Simulation summary

Formula & Symmetry & Functional & Result & experiment \\
\hline
La4Sc3AlO12 & No. 2 & r²SCAN & density 5.93 g/cm³; energy above competing phases 23 meV/atom; cohesive energy 7.03 eV/atom & - \\
ZnBeSi2N4 & Pc & r²SCAN & density 4.17 g/cm³; energy above competing phases 31 meV/atom; cohesive energy 5.37 eV/atom & - \\
YSbS3 & Pnma & r²SCAN & density 4.33 g/cm³; energy above competing phases 57 meV/atom; cohesive energy 4.40 eV/atom & - \\
ScRhSe & No. 216 & r²SCAN & density 6.81 g/cm³; energy above competing phases 213 meV/atom; cohesive energy 5.17 eV/atom; states at Fermi level 0.01 per eV per atom & - \\
CsLaNi3Hf2Te6 & P31m & r²SCAN & density 5.68 g/cm³; energy above competing phases 80 meV/atom; cohesive energy 4.43 eV/atom & - \\
K23Bi9O24 & No. 8 & r2SCAN+rVV10 & density 4.42 g/cm³; energy above competing phases 18 meV/atom; cohesive energy 3.53 eV/atom & - \\
Be8BAsSe2S6 & No. 156 & r²SCAN & density 3.13 g/cm³; energy above competing phases 46 meV/atom; cohesive energy 4.44 eV/atom & - \\
In2SiTe & I-42d & r²SCAN & density 5.01 g/cm³; energy above competing phases 66 meV/atom; cohesive energy 3.11 eV/atom & - \\
BeB2O4 & No. 82 & r²SCAN & density 3.25 g/cm³; cohesive energy 6.58 eV/atom & - \\
cobalt arsenide sulfide (CoAsS) & No. 61 & r²SCAN & density 6.32 g/cm³; cohesive energy 3.98 eV/atom & CoAsS (cobaltite, Pca21): density = 6.3 g/cm³ (given as specific gravity) \\
In6MoO12 & No. 146 & r²SCAN & density 6.63 g/cm³; energy above competing phases 101 meV/atom; cohesive energy 4.66 eV/atom & - \\
Na5Ca3SbN & P4mm & r²SCAN & density 2.12 g/cm³; energy above competing phases 44 meV/atom; cohesive energy 2.51 eV/atom; states at Fermi level 0.26 per eV per atom & - \\